Calculated properties

Co3Si [Pmmn], (100) surface, 4.0 Å film
functional: PET-OMat-S (machine-learned potential)
E_surf: 1.82 J/m²